When Ca2MoO4 (C2/m) is calculated with r²SCAN+U, the net magnetic moment μ is 0.00 μB/atom.
We ran DFT (r2SCAN) on NiF4 (Cmce) (no spin) and found that its ρ is 4.06 g/cc, its cohesive energy Ec is 3.15 eV atom⁻¹ and its N(EF) is 0.582 per eV per atom.
When TmPd4In3 (P4/mmm) is calculated with DFT-PBE, the V/N is 18.6 A^3/atom.
When ZrCoB4 (Cmmm) (no spin) is calculated with DFT (r2SCAN), the K0 is 263 GPa.
We ran r²SCAN+U+rVV10 on HgVCl3 (Cmcm) and found that its ρ is 4.57 g/cc and its energy above the convex hull of competing phases is 162 meV/atom.
We ran DFT (r2SCAN) on Mg2Nb (P4/nmm) and found that its formation energy is 0.11 eV atom⁻¹.
When manganese(III) fluoride (I4/mcm) (double counting: following, kelvin: 600) is calculated with PBEsol+DMFT at 600 K, paramagnetic, the PM-state E_gap (DMFT) is 1.0 eV, the max. long-lived local moment mz (DMFT, PM phase) is 3.9 Bohr magnetons and the largest instantaneous local magnetic moment along one axis from DMFT is 3.95 Bohr magnetons.
We ran G0W0 with the Bethe-Salpeter equation (from r²SCAN) on BaSi6ON8 (Pnnm) (remark: estimated for the indirect exciton, with the direct one at 5.40 eV) and found that its calculated G0W0+BSE optical gap is 5.28 eV.
We ran r²SCAN+rVV10 on cubic calcium nitride and found that its V/N is 18.4 A^3/atom.
We ran DFT (r2SCAN) on Cs2LiLaSb2 (P-4m2) and found that its formation energy is -0.92 eV atom⁻¹.
When K6TlP3 (P1) is calculated with r²SCAN+rVV10, the formation energy is -0.38 eV atom⁻¹.
We ran DFT-PBE on CaZrMoO6 (P2_12_12) and found that its ρ is 4.45 g/cc, its energy above the convex hull of competing phases is 49 meV/atom and its cohesive energy Ec is 6.48 eV atom⁻¹.